Crystal & System & Method & Remark & Result \\
\hline
β-Si3N4(0001) with 6.0 OH and 6.0 NH per nm², carrying the product of Mo(cht)(CO)3 → Mo(cht)(CO)2* + CO & reaction Mo(cht)(CO)2* + H2 → Mo(cht)(CO)(H2)* + CO, 1.50 nm² slab cell, gas phase at 10 Pa & transition-state theory on ωB97M-V//r2SCAN+rVV10 & not checked against measurements; a lower path may exist; the precursor's own reaction is doubtful; the slab has a lower form & log k (base 10, k in s⁻¹) for the surface reaction from the adsorbed state at 250 °C -3.3 \\
TiN(100) (clean surface) & reaction MoF6 → MoF5* + F* at a full inhibitor layer of acetylacetone (enol) (bound by Hacac → C5H7O2* + ½ H2; 3.4 per nm²), 1.78 nm² slab cell, gas phase at 10 Pa & transition-state theory on optB88-vdW//r2SCAN+rVV10 & not checked against measurements; each molecule is taken to wait as the bound ion; from a constrained structure, not a true saddle; its electronic state is in doubt; the adsorbed precursor is ionized, so this holds only at about one per cell; the top may be a constrained point on the way into the layer; with estimated vibrations & log k (base 10, k in s⁻¹) for the surface reaction from the adsorbed state at 400 °C -1.3 \\
amorphous HfO$_2$ surface bearing 6.7 OH groups per nm² & reaction O-[C3H9Si]* + InMe3 → O-InMe2* + [C3H9Si]Me (InMe3 = trimethylindium) at a full inhibitor layer of (dimethylamino)trimethylsilane (bound by SiMe3(NMe2) + H* → SiC3H9* + C2H7N; 2.5 per nm²), 1.19 nm² slab cell, gas phase at 10 Pa & transition-state theory on HSE06-D3(BJ)//r2SCAN+rVV10 & not checked against measurements; from a constrained structure, not a true saddle; one patch of a glass that a learned potential made; with estimated vibrations & log k (base 10, k in s⁻¹) for the surface reaction from the adsorbed state at 250 °C -5.0 \\
amorphous Al2O3 with 7.2 OH per nm² & reaction O-H* + AlMe2(OiPr) → O-AlMe(OiPr)* + CH4 (AlMe2(OiPr) = isopropoxodimethylaluminium) at a full inhibitor layer of (dimethylamino)trimethylsilane (bound by SiMe3(NMe2) + H* → SiC3H9* + C2H7N; 2.7 per nm²), 1.11 nm² cell, gas at 10 Pa & transition-state theory on rev-vdW-DF2//r2SCAN+rVV10 & not checked against measurements; one patch of a glass that a learned potential made; the slab has a lower form; with estimated vibrations & log k (base 10, k in s⁻¹) for the surface reaction from the adsorbed state at 250 °C -0.4 \\
clean (110) surface of tungsten & reaction [C4H9S]* + Ta(NMe2)5 → NMe2* + [C4H9S]Ta(NMe2)4 (Ta(NMe2)5 = pentakis(dimethylamido)tantalum) at a full inhibitor layer of butanethiol (bound by BuSH → C4H9S* + ½ H2; 6.1 per nm²), less one molecule per cell,, 1.48 nm² slab cell, gas phase at 10 Pa & transition-state theory on rev-vdW-DF2//r2SCAN+rVV10 & not checked against measurements; an inhibitor lifts off the surface, over an unknown barrier; from a constrained structure, not a true saddle; the reference layer relaxed to a lower form; with estimated vibrations & log k (base 10, k in s⁻¹) for the surface reaction from the adsorbed state at 250 °C -73.0 \\
clean (0001) surface of ruthenium & reaction HfCp2Me2 → Hf(C5H5)Me2* + C5H5* (HfCp2Me2 = bis(cyclopentadienyl)dimethylhafnium) at a full inhibitor layer of bis(dimethylamino)dimethylsilane (bound by SiMe2(NMe2)2 → SiC6H17N2* + ½ H2; 1.9 per nm²), less one molecule per cell,, 1.57 nm² slab cell, gas phase at 10 Pa & transition-state theory on optB88-vdW//r2SCAN+rVV10 & not checked against measurements; an unconfirmed saddle; with estimated vibrations & log k (base 10, k in s⁻¹) for the surface reaction from the adsorbed state at 250 °C 2.6 \\
clean (111) surface of copper & reaction [C2F3O2]* + HfCl4 → Cl* + [C2F3O2]HfCl3* at a full inhibitor layer of CF3COOH (bound by CF3COOH → C2O2F3* + ½ H2; 6.1 per nm²), less one molecule per cell,, 1.48 nm² slab cell, gas phase at 10 Pa & transition-state theory on optB88-vdW//r2SCAN+rVV10 & not checked against measurements; from a constrained structure, not a true saddle; the top may be a constrained point on the way into the layer; with estimated vibrations & log k (base 10, k in s⁻¹) for the surface reaction from the adsorbed state at 250 °C 7.9 \\
Cu2O(100) with 5.6 bridging OH per nm² (a model of copper's native oxide) & reaction [C2H5O]* + HfCl4 → Cl* + [C2H5O]HfCl3 at a full inhibitor layer of ethanol (bound by EtOH + OH* → C2H5O* + H2O; 5.6 per nm²), less one molecule per cell,, 1.43 nm² cell, gas at 10 Pa & transition-state theory on optB88-vdW//r2SCAN+rVV10 & not checked against measurements; from a constrained structure, not a true saddle; the top may be a constrained point on the way into the layer; with estimated vibrations & log k (base 10, k in s⁻¹) for the surface reaction from the adsorbed state at 250 °C 4.5 \\